| compound | symmetry | system | functional | remark | result |
|---|---|---|---|---|---|
| TiO2 (rutile phase, 8-f.u. supercell, 1 Ti replaced with Ge) | - | (110) film coherently strained to MoO2, space group Cm | r²SCAN+rVV10 | not checked against measurements; for one orientation of the dopants | strain energy relative to the unstrained cell 171.2 meV per formula unit; average in-plane stress (tensile positive) -7.6 GPa; strain applied to the film plane via the basal-plane lattice parameter (tension positive) 6.22 %; in-plane film strain due to the mismatch in c (positive if tensile) -5.57 % |
| gas-phase dissociative ionization e⁻ + ScHEt2 → ScHEt + C2H5⁺ + 2 e⁻ | - | - | ωB97M-V//ωB97X-D3(BJ) | not checked against measurements | 0 K thermochemical threshold energy 10.86 eV |
| SiMe3Cl adsorbed on diamond(100)-(2×1), with one H on each dimer atom | - | 0.99 intact molecules per nm² | r²SCAN+rVV10 | not checked against measurements | binding energy to the surface (negative if bound) -0.36 eV |
| free pair of neutral molybdenum and tin atoms | - | lowest-energy state found, with respect to the isolated atoms | scalar-relativistic LDA | not checked against measurements | E_int at R = 0.35 Å 8284.3 eV; E_int at R = 0.4 Å 5676.1 eV; E_int at R = 0.45 Å 4056.6 eV; E_int at R = 0.5 Å 3006.7 eV; E_int at R = 0.6 Å 1725.8 eV; E_int at R = 0.7 Å 1002.6 eV |
| splitting of a free WF2Cl2 molecule into neutral WF2Cl and Cl fragments | - | - | r²SCAN-D4//ωB97X-D3(BJ) | not checked against measurements | dissociation energy at 0 K 3.87 eV |
| the gas-phase reaction Rh(C2H4)2Cp → Rh(C2H4)2 + Cp | - | - | r²SCAN+rVV10//PBE0-D3(BJ) | not checked against measurements | heat of reaction, ΔH, at 298 K 343.4 kJ/mol |
| wurtzite GaN | P63mc | interstitial Zn, charge +2 | HSE06 (partly with r²SCAN force constants) + T-matrix | not checked against measurements; the defect's scattering is probably a little low; a weak resonance can come from the cell's size | phonon frequency at the scattering resonance 3.2 THz |
| gaseous AlH2(nPr) | - | name: dihydrido(propyl)aluminium | r²SCAN-D4//ωB97X-D3(BJ) | not checked against measurements | adiabatic electron affinity 0.43 eV; anion vertical detachment energy 1.06 eV |
| ZrO2 (polar orthorhombic Pca2₁) doped with Mg on 3.12% of the cation sublattice and charge-balanced by vacancies on 1.56% of O sites | - | (111) thin film under +3% biaxial strain, one quasirandom Zr31MgO63 supercell | DFT (LDA) | not checked against measurements; the polar phase is strongly distorted | mean static dielectric constant at fixed strain 33.6; static relative permittivity ε_r along the film normal at constant strain 36.2; average high-frequency dielectric constant ε_∞ 5.39; κ along the long axis a (static, fixed strain) 22.1; b-axis static k value at fixed strain 35.0; static dielectric constant parallel to the polarization axis c at constant strain 43.8 |
| amorphous SiBCN (hydrogen content 8 at.%, cell composition Si28B24N54C8H10) | - | reaction B-C + H2O → B-OH + H-C of one molecule with one B-C bond, at one 1.59 Å bond picked for a low transition state, with the attacked B bonded to 2 N and 1 C, and the leaving C to 3 B and 1 Si at angles of 99°, 116° and 126° to the bond, in the product | r²SCAN+rVV10 | the glass is a bond-switching model | partial charge of the attacked boron from Bader analysis 2.32 e; net atomic charge of the leaving C from Bader analysis -2.07 e; net Bader charge on the reacting molecule's O -1.44 e; partial charge (Bader) on the transferred H 0.02 e |
| Ir(111) with its terrace covered by 3.9 O per nm² | - | etch step *IrO2 + *O → IrO3(g) (the Ir is an adatom, and takes O from the terrace), simulation cell with a 1.02 nm² cross-section parallel to the surface | r²SCAN+rVV10 | its electronic state is in doubt | iridium-oxygen distance in the transition-state geometry, for the bond that forms 2.27 Å; r‡(Ir-O), shorter of two cleaved bonds 2.00 Å; r‡(Ir-O), longer of two cleaved bonds 2.44 Å; lower limit of the imaginary vibrational frequency at the transition state 232 cm⁻¹ |
| clean TiN(100) | - | ordered monolayer of the thiol C2H6S (R-SH → RS* + ½ H2, R = ethyl), 3.74 molecules per square nanometre, with 1 in the computational cell | BEEF-vdW on rev-vdW-DF2 geometries | this kind of calculation missed its lab check; such changes were mostly too negative | ΔΦ 0.98 eV |
| [Al(C6H5O3)(H2O)4]²⁺ dissolved in water | - | octahedral, singlet, ligand bound by 1 carbonyl O and 1 phenolic O; ligand, in any protonation state: maltolate | ωB97M-V/SMD//B3LYP-D4 with 12 explicit outer waters | - | total outer-water charge (IAO) 0.57 e |
| Ru(0001) + (2×2)-O_hcp at θ = 1/4 | - | reaction Ru(tmm)(CO)3 → Ru(tmm)(CO)2* + CO* (Ru(tmm)(CO)3 = tricarbonyl(trimethylenemethane)ruthenium), cell footprint 1.01 nm² | rev-vdW-DF2//r²SCAN+rVV10 | not checked against measurements | final-state energy with products adsorbed, relative to reactants at infinite separation -2.88 eV |
| L12 TiPd3 | Pm-3m | geometry optimized at the r²SCAN level | PBEsol + Boltzmann transport with a constant mean free path | not checked against measurements | three-axis average of the transverse orbital MR at a field-mean free path product of 100 T nm 0.74 %; three-axis average of the transverse orbital MR at a field-mean free path product of 1000 T nm 37 %; longitudinal Lorentz-force magnetoresistance Δρ/ρ_0 (three-axis mean, B × mean free path = 100 T nm) 0.11 %; longitudinal Lorentz-force magnetoresistance Δρ/ρ_0 (three-axis mean, B × mean free path = 1000 T nm) 0.89 % |
| HfO2(-111) (monoclinic, hydroxylated, 2.3 terminal OH nm⁻² + 2.3 bridging OH nm⁻²) | - | N atom (bonded to 2 C and Si; accepting an H bond from O) of intact adsorbed SiMe2(NMe2)2, coverage 0.76 × 10¹⁴ cm⁻² | PBEsol ΔSCF on r²SCAN+rVV10 geometries | not checked against measurements | N 1s core-level binding energy minus that of N bonded to 2 C and one Si in SiMe2(NMe2)2(g) 0.12 eV |